Simulation summary

tetragonal CsAcMo₂O₇ in P4/mmm, no. 123
functional: r2SCAN+U shifted to the HSE06 gap
long-wavelength refractive index: 2.21
ε_inf: 4.88
index of refraction at 589 nm: 2.35
optical birefringence (λ → ∞): 0.040
birefringence (λ = 589 nm): 0.025
photon energy hν at the 1 per micron onset of direct absorption: 2.33 eV

triclinic C₁₁H₁₂Cl₂ in P-1, no. 2
functional: DFT-HSE06
theoretical min. direct gap: 6.04 eV
theoretical E_gap with SO coupling: 6.01 eV

rhombohedral BaMg₂Ag₄Zn in R-3m, no. 166
functional: DFT-r2SCAN
reflectivity at 450 nm: 72 %
reflectivity at 550 nm: 63 %
reflectivity at 633 nm: 75 %
reflectivity at 650 nm: 77 %

tetragonal Ni₃GaAl₂ in P4/mmm, no. 123
functional: DFT-r2SCAN
G: 73.3 GPa
Young's modulus E: 193 GPa
Poisson coefficient: 0.32
theoretical density: 7.04 g/cm3
bulk modulus B: 178 GPa
universal elastic anisotropy (A_U): 2.4

monoclinic Cs₂CeI₄Br₂ in C2/m, no. 12
functional: r2SCAN+rVV10
average Cs Bader charge: 0.84 e
average Ce Bader charge: 1.91 e
average I Bader charge: -0.59 e
average Br Bader charge: -0.63 e

ThAu2Al2 in P4/nmm
functional: DFT-r2SCAN
Al 3p orbital occupancy per atom: 2.3
centre of gravity of the occupied Al 3p states with respect to the Fermi energy: -3.25 eV

tetragonal FrCmTe₄ in P4/nbm, no. 125
functional: r2SCAN+rVV10
Fr-site V_zz: -16.4 ×10²¹ V/m²
asymmetry parameter of the electric field gradient at Fr: 0.00
Te-site V_zz: 72.2 ×10²¹ V/m²
asymmetry parameter of the electric field gradient at Te: 0.18

orthorhombic CuAs₄S₃Cl in Pbcm, no. 57
functional: r2SCAN+rVV10
density of states effective mass for electrons: 0.87 m₀
N_c at 300 K: 2e+19 per cm³
energy separation to the next conduction band: 0.10 eV
m_h*: 1.8 m₀
m_h* (DOS): 1.2 m₀
hole effective density of states (Nv) at 300 K: 3.4e+19 per cm³

triclinic V₄O₃F₉ in P1, no. 1
functional: r2SCAN+U
G: 45.0 GPa
Young's modulus E: 90.1 GPa
Poisson coefficient: 0.00
theoretical density: 3.51 g/cm3
bulk modulus B: 23.9 GPa
universal elastic anisotropy (A_U): 2.8

tetragonal La₅Mg₂Al in I4/mmm, no. 139
functional: DFT-r2SCAN
E_f: -0.10 eV per atom

cubic Cs₂ZnPdF₆ in Fm-3m, no. 225
functional: DFT-HSE06
theoretical min. direct gap: 3.46 eV

triclinic C₁₂H₃₂Se₂Si₄ in P-1, no. 2
functional: r2SCAN+rVV10
band gap pressure coefficient: 90.5 meV/GPa
theoretical dE_g/d ln V: -0.80 eV
theoretical direct band gap deformation potential ∂E_g,dir/∂ln V: -0.62 eV
bulk modulus B: 8.9 GPa